DFT results

We ran r2SCAN+D4 on TeS2 (P212121) and found that its atomic volume is 30.1 Å³ per atom.